## Mo5S7SeTe2, I substituting for Te (site 2 of 2) in a sheet, 16.7% I
r²SCAN results
total spin moment per cell: 1 μ_B
maximum spin magnetic moment on a single atom: 0.581 μ_B